We ran r²SCAN on LiSbSe₂ (space group Cmme) and found that its relative energy vs. I41/amd ordering is 14.86 meV per atom.